Within r²SCAN, hexagonal BaRh3Pb5 in P6/mmm is found to have a volumetric mass density of 10.12 g/cm^3, an energy relative to the most stable decomposition products of 76 meV atom⁻¹, an atomization energy per atom of 3.87 eV/atom and an electronic density of states at the Fermi level N(E_F) of 0.55 per eV per atom.

Within r²SCAN, TaFeSi in Pnma (no spin) is found to have a volumetric mass density of 11.14 g/cm^3, an atomization energy per atom of 6.24 eV/atom and an electronic density of states at the Fermi level N(E_F) of 0.71 per eV per atom.

hexagonal Sc6NiTe2 in P-62m was studied in PBE, where its heat of formation equals -0.69 eV/atom.

LuOCl in C2/m was studied in r2SCAN+rVV10, where its average volume per atom equals 18.8 Å3/atom.

Within r2SCAN+rVV10, K2OsI6 in P4/mnc is found to have a net magnetic moment μ of 0.00 μB per atom.

Within r2SCAN with independent particles and G0W0's gap, at long wavelengths, orthorhombic Na2CaH4 in Cmmm (gap: G0W0, wavelength: 589, thickness: 500) is found to have a n(0) (IPA) of 1.62 and an IPA birefringence Δn(0) in the static limit of 0.038.

Within PBE, orthorhombic ErNiGe in Pnma is found to have an average volume per atom of 17.5 Å3/atom.

Within r2SCAN+U, monoclinic VOF in P21/c is found to have a volumetric mass density of 4.31 g/cm^3 and an energy relative to the most stable decomposition products of 17 meV atom⁻¹. Experiment gives VOF (rutile, P42/mnm) a density of 4.41 g/cm³ (X-ray density, X-ray cell).

Hf2ZnSb2 in Immm was studied in r²SCAN, where its net magnetic moment μ equals 0.00 μB per atom.

Within r²SCAN, monoclinic K2FeSiO4 in Pc is found to have a calculated energy band gap of 1.28 eV.

filled skutterudite BaFe4Sb12 was studied in r²SCAN, where its heat of formation equals -0.12 eV/atom.

Within PBEsol+DMFT at 600 K, triclinic Na3Fe2N4 in P-1 is found to have a magnetic-ion contribution to the states at the poorer edge of the DMFT gap (0 if there is no gap or a wide band sets it) of 0.0 % and a mean persistent Fe moment (DMFT) of 0.7 μ_B.

MgCdTe2 in Pmc21 was studied in r2SCAN+rVV10, where its volumetric mass density equals 4.78 g/cm^3, its energy relative to the most stable decomposition products equals 4 meV atom⁻¹ and its atomization energy per atom equals 2.81 eV/atom.

Within r²SCAN, orthorhombic Y2ScPt3 in Pnma is found to have a heat of formation of -1.31 eV/atom.

cubic NaB6 in Pm-3m was studied in r2SCAN+rVV10, where its net magnetic moment μ equals 0.00 μB per atom.

tetragonal CeNi2As2 in P4/nmm was studied in r²SCAN, where its heat of formation equals -0.90 eV/atom.